Computed values

We ran r2SCAN on Sr2LaGa4 (space group Immm) and found that its interband ε2 (0.5 eV) is 19, its interband ε2 (0.75 eV) is 20, its interband ε2 (1 eV) is 21, its interband ε2 (1.25 eV) is 19, its interband ε2 (1.5 eV) is 21 and its interband ε2 (2 eV) is 16.